- the reaction TaCpN* → Ta(Cp)* + N* on N-terminated ε-TaN(10-11): rev-vdW-DF2 (remark: the saddle has no imaginary mode on a rigid slab) tantalum-nitrogen distance in the activated complex (bond being broken) 3.50 Å, net Bader charge on the adsorbate in the activated complex -0.62 e, ZPE difference between transition state and initial state -0.03 eV